[r²SCAN+rVV10] Ba-substituted polar orthorhombic Hf₀.₅Zr₀.₅O₂ with Ba on 6.25% of cation sites and 3.12% of the O sites vacant to compensate it, (001) film at 0% biaxial strain, one quasi-random Hf15Zr15Ba2O62 cell: mean qB(Ba) = 1.53 e, mean qB(Hf) = 2.72 e, mean qB(Zr) = 2.68 e, mean qB(O) = -1.35 e